First-principles data

According to r²SCAN+rVV10, Hf₆AgHg (312) (Pm-3, #200) has a surface energy of 2.26 J/m2.
At the r²SCAN+rVV10 level, AgCd₃InTeSe₄ (510) (Cm, #8) shows a surface energy of 0.45 J/m2.
According to r2SCAN meta-GGA, Mg₂CuIn₈ (113) (P4/mmm, #123) has a surface energy of 0.44 J/m2.
According to r²SCAN+rVV10, the (01-12) surface of TiBe3 (R-3m) has a surface energy of 2.71 J/m2.
At the r2SCAN meta-GGA level, Li₁₁InMo₆O₂₄ (011) (P1, #1) shows a surface energy of 0.42 J/m2.
At the r2SCAN meta-GGA level, Sn(PO₄)F (11-1) (C2/c, #15) shows a surface energy of 1.08 J/m2.
At the r2SCAN meta-GGA level, NaLiS (101) (Pnma, #62) shows a surface energy of 0.54 J/m2.
According to r²SCAN+rVV10, NaNbTe₂ (10-1) (P2₁/m, #11) has a surface energy of 0.38 J/m2.
According to r2SCAN meta-GGA, Hf₉Mo₄Ge (10-10) (P6₃/mmc, #194) (another termination) has a surface energy of 2.14 J/m2.
At the r2SCAN meta-GGA level, the (100) surface of FeOsAl4 (I41/amd) (no spin) shows a surface energy of 2.12 J/m2.
At the r2SCAN meta-GGA level, MgRhGa₂ (111) (Cmcm, #63) shows a surface energy of 1.14 J/m2.
At the r2SCAN meta-GGA level, the (112) surface of KNaTlGaF6 (P42/mmc) shows a surface energy of 0.44 J/m2.